Calculated properties

## CuZrTaS5 (Cmc2_1)
r²SCAN+rVV10 results
effective mass of electrons: 0.58 m0

## B-tantalum pentoxide
r2SCAN results
r2SCAN electronic dielectric constant: 5.14
experiment: Ta2O5 (phase not stated): electronic permittivity = 4.84 (refractive index squared)

## MgMoN2 (P6_3/mmc)
HSE06 results
calculated Eg (direct): 2.38 eV

## Hg3Tl4Pb3 (P6_3mc)
r2SCAN results
E_f: 0.02 eV/atom